When a (11-20) slab of Sc4Pt2AgZn (R-3m) (11.6 Å film) is calculated with HSE (remark: doubtful: it includes the strain energy of another functional's geometry), the surface energy γ is 1.26 J/m^2.

We ran HSEsol on a silver-for-aluminum substitution in MoSi2-type Au2Al (1 in 9) and found that its mean density of states in a window of roughly ±0.4 eV centred on EF is 0.207 states/eV per atom.

We ran HSE on the (010) surface of V3Mo3Al (P-1) (11.3 Å film) (remark: doubtful: it includes the strain energy of another functional's geometry) and found that its surface energy γ is 2.81 J/m^2.

We ran r²SCAN on Pt2B (P63/mmc) and found that its mean density of states in a window of roughly ±0.4 eV centred on EF is 0.469 states/eV per atom.

We ran mBEEF on a neutral tungsten vacancy (site 2 of 2) in NbW2SnS8 (P3m1) (36-atom cell, from the pure elements) (remark: doubtful: it includes the strain energy of another functional's geometry) and found that its formation enthalpy is 4.75 eV.

When a (110) slab of RhNi4 (I4/mmm) (3.6 Å film) is calculated with HSE, the calculated electronic band gap is 0.00 eV.

When Li2LaBiSe4 (P2/m) is calculated with DD-r2SCANH, the calculated widest DOS gap near the Fermi level EF is 2.226 eV and the calculated energy gap between occupied and unoccupied states is 2.226 eV.

When Ti3B3N (Cmcm) is calculated with PET-MAD-S 1.6 (machine-learned potential), the bulk elastic modulus is 201 GPa.

When a lead-for-indium substitution in AuAg3In (R3m) (1 in 7) is calculated with r²SCAN, the ΔE_sub is 0.48 eV.

We ran HSEsol on a (110) slab of ScAu (Pm-3m) (4.7 Å film) and found that its mean density of states in a window of roughly ±0.2 eV centred on EF is 0.639 states/eV per atom.

We ran r²SCAN on a phosphorus-for-antimony substitution in Al5AsSb4 (I-4) (1 in 16) and found that its lattice parameter a is 9.543 angstrom, its lattice parameter c is 6.040 angstrom, its ⟨d⟩ from the doped site to its 4 NNs is 2.435 angstrom and its relative change in volume per atom is -1.792 %.

We ran DFT-LDA on a cadmium-for-indium substitution (site 2 of 4) in In4Au3SnBi (P3m1) (1 in 16) and found that its mean density of states in a window of roughly ±0.4 eV centred on EF is 0.379 states/eV per atom.

When Ta2Al3 (Fdd2) is calculated with GGA-PBEsol, the atomic volume is 15.9 Å3/atom.

We ran GGA-PBEsol on a neutral Hf-on-Rh antisite in Hf3Rh2CuGaAl2 (Cm) (27-atom cell, from the pure elements) and found that its formation enthalpy is 3.66 eV.

When a neutral Pt vacancy in La2Ir2Pt2P3 (I-4m2) (36-atom cell, from the pure elements) is calculated with r²SCAN, the formation enthalpy is 1.73 eV.

When Co2Pt3Ni (P4/mmm) is calculated with GGA-PBEsol, the lattice parameter a is 2.663 angstrom and the lattice parameter c is 21.84 angstrom.

When a cadmium-for-yttrium substitution in ThSi2-type yttrium disilicide (1 in 18) is calculated with GGA-PBEsol, the mean density of states in a window of roughly ±0.4 eV centred on EF is 0.430 states/eV per atom.

When Re substituting for Ga in delafossite CuGaO2 (R-3m) (7.69% Re) is calculated with r²SCAN (remark: doubtful: the moment doesn't fit the electron count, so bands are partly filled on this k-mesh), the cell spin magnetic moment is 2.518 μB and the largest single-site spin moment (m_max) is 1.496 μB.

When the (110) surface of HfTi4N5 (I4/mmm) (8.6 Å film) is calculated with r²SCAN, the mean nearest-neighbor separation is 2.047 angstrom, the film thickness (nucleus to nucleus) is 6.721 angstrom and the closest atom–atom distance is 1.955 angstrom.

We ran GGA-PBEsol on ScRh3B2 (P6/mmm) and found that its mean density of states in a window of roughly ±0.4 eV centred on EF is 0.434 states/eV per atom.

We ran r²SCAN on the (0001) surface of CrCo3 (P63/mmc) (3.9 Å film) (remark: doubtful: it includes the strain energy of another functional's geometry) and found that its surface energy γ is 2.27 J/m^2.

We ran r²SCAN on Ir substituting for Ru (site 2 of 3) in Sr6Ru3O14 (P3) (1 in 6) (remark: not the ground state; doubtful: two programs disagree under PBEsol) and found that its mean density of states in a window of roughly ±0.4 eV centred on EF is 0.260 states/eV per atom, its spin polarisation in the vicinity of the Fermi level is -59.57 %, its cell spin magnetic moment is 11 μB and its largest single-site spin moment (m_max) is 1.740 μB.

When NiV2Se6 (C2/m) is calculated with r2SCAN+rVV10, the mean density of states in a window of roughly ±0.2 eV centred on EF is 0.289 states/eV per atom.

When a (11-20) slab of K2AgCoH6 (P-3m1) (8.4 Å film) is calculated with GGA-PBEsol, the electron affinity χ is 2.46 eV.